{"compound": "delta-MoN", "space_group": "P63mc", "system": "started as P63mc", "method": "DFT (PBEsol)", "formation enthalpy [eV/atom]": -0.6, "experiment": "MoN (phase not stated): formation enthalpy = -17 kcal/mol"}
{"compound": "ordered Hf0.5Zr0.5O2", "space_group": "P-4m2, tetragonal", "method": "r2SCAN meta-GGA", "formation enthalpy [eV/atom]": -3.7}
{"compound": "mercury iodide (HgI)", "space_group": "Fm-3m, cubic", "method": "r2SCAN+D3(BJ)", "formation enthalpy [eV/atom]": -0.3, "experiment": "Hg2I2 (tetragonal, I4/mmm): formation enthalpy = -121.3 kJ/mol"}
{"compound": "lanthanum scandium aluminum oxide (LaScAl2O6)", "space_group": "Imm2, orthorhombic", "method": "MACE-MPA-0 (machine-learned potential)", "formation enthalpy [eV/atom]": -3.4}